DFT results

When C3TaTiW [I4mm] is calculated with r²SCAN (remark: doubtful: it includes the strain energy of another functional's geometry), the ΔE_f is -0.6 eV per atom.
We ran PET-OMAD-S (machine-learned potential) on Ge5Si4Sn [I-4m2] and found that its V/N is 23 A^3/atom.
When S3TaTl [Pnma] (+1.5% axial strain in the [100] direction) is calculated with PET-OMat-S (machine-learned potential), the strain energy E_s is 0.382 meV/atom and the applied uniaxial stress (σ > 0 for tension) is 0.271 GPa.
When AlN4Sc3 [Pm] (biaxial ε_∥ = -2%, (010) plane) is calculated with SevenNet-l3i5 (machine-learned potential) (remark: doubtful), the V/N is 13 A^3/atom.
When Li2MgSn [Fm-3m] is calculated with MS2, the computed bandgap energy is 0.0 eV.
When AsGaIn2P2 [I-4m2] is calculated with LDA, the stiffness matrix element C33 is 106.1 GPa, the stiffness matrix element C44 is 46.02 GPa, the Poisson's ratio ν_H in the Hill approximation is 0.284, the empirically predicted hardness H_V is 5.457 GPa, the aggregate compressional wave velocity V_P is 4.871 km s⁻¹ and the polycrystalline transverse sound velocity is 2.676 km s⁻¹.
We ran r2SCAN+D4 on Ca2IN [R-3m] (-2% axial strain in the [11-20] direction) and found that its computed bandgap energy is 2.6 eV.
When TlNiSb2 [P-4m2] (on the lattice of TlAlSb2) is calculated with PBEsol, the stiffness matrix element C13 is 6.25 GPa, the stiffness matrix element C33 is 12.49 GPa, the stiffness matrix element C44 is 6.68 GPa, the Poisson's ratio ν_H in the Hill approximation is 0.249, the aggregate compressional wave velocity V_P is 2.086 km s⁻¹ and the polycrystalline transverse sound velocity is 1.207 km s⁻¹.